Computed values

G0W0@ωB97X-D3(BJ)//ωB97X-D3(BJ) predicts that gaseous BMe (name: methylboron) (remark: not checked against measurements) has a binding energy of the occupied level numbered 4 from the HOMO, degenerate sets counted once of 23.9 eV.